Calculated properties

Compound  Space group  Case  Method  Remark  Result
V4SiSb2  I4/mcm  (101) surface, 10.5 Å film  GAM  doubtful: it includes the strain energy of another functional's geometry  surface energy γ 2.02 J/m2
trigonal ordered TaW₀.₅Mo₀.₅C₂(11-20) surface  P3m1, no. 156  slab thickness = 7.4 Å  DFT (PBEsol)  -  WF 4.30 eV